{"formula": "α-cristobalite SiO2(101) with 4.9 single silanols per nm²", "case": "reaction O-H* + MoOCl4 → O-MoOCl3* + HCl, 1.63 nm² cell", "xc": "rev-vdW-DF2//r2SCAN+rVV10", "remark": "r2SCAN+rVV10 missed its lab check on barriers; a lower path may exist", "energy barrier with respect to the adsorbed state [eV]": 0.74, "saddle-point energy relative to the isolated reactants [eV]": -0.02}
{"formula": "Si(100)-(2×1), with one I on each dimer atom", "case": "etch step (*Si)2(*SiI)SiI + I(g) → (*Si)2SiI2 + *SiI• (I• breaking the Si-Si dimer bond), 1.18 nm² cell", "xc": "RPBE//r2SCAN+rVV10", "remark": "r2SCAN+rVV10 missed its lab check on barriers; a higher saddle may lie on the way; includes the strain of a crowded layer; semilocal DFT tends to lower or remove radicals' barriers; the saddle may be that of another motion", "reaction barrier with respect to the adsorbed reactant [eV]": 2.21}